Calculated properties

thallium gallium telluride (TlGaTe2) [I4/mcm], (110) face by r2SCAN (remark: may be polar) => surface formation energy 0.5 J/m²
TbDy2Pd [Pnma], (021) face by r2SCAN => work function Φ 3.2 eV